DFT results

Compound & Space group & Case & Functional & Remark & ⁹¹Zr anisotropic hyperfine coupling constant b (A∥ = a + 2b) [MHz] \\
\hline
m-ZrO2 & - & Ni-for-Zr substitution (NiZr), charge +1, spin 1/2, about C1 symmetry, nucleus: Zr with 7 O at 2.04 to 2.42 Å, 2.42 Å from the atom with the most spin & DD-PBE0 on HSE06 geometries & hardly checked against measurements for such a metal; a lower, rearranged state exists; the isotropic part lacks core polarization & 0.25 \\
HfZrO4 & Pc & Ga on Hf's site next to interstitial H, polar orthorhombic phase, Hf and Zr in alternate (001) planes, charge -1, spin 1/2, about C1 symmetry, nucleus: Zr with 7 O at 2.03 to 2.28 Å, 3.28 Å from the atom with the most spin & DD-PBE0 on HSE06 geometries & this charge is never the stable one; the isotropic part lacks core polarization & -0.48 \\